First-principles data

PET-OMat-S (machine-learned potential) gives Ge5 Si3 (space group P3m1) (ε_[0001] = -1.2%, uniaxial) a volume of 22.2 Å³ per atom.